Calculated properties

We ran rev-vdW-DF2//r2SCAN+rVV10 on the reaction O-H* + O-Zr(C5H5)(NMe2)2* → (O)2Zr(C5H5)(NMe2)* + HNMe2 (later ligand exchange; following O-H* + ZrCp(NMe2)3 → O-Zr(C5H5)(NMe2)2* + HNMe2; the grafted Zr is bonded to two O and one OH of the surface) on hydroxylated monoclinic HfO2(001), with 7.6 bridging OH per nm² (1.06 nm² cell) (remark: not checked against measurements) and found that its reaction energy (to the separated products) is 0.16 eV, its reaction energy (to the separated products, at the best site found) is 0.06 eV, its reaction energy (to the adsorbed products, before desorption) is -1.11 eV and its desorption energy of the gaseous product is 1.28 eV.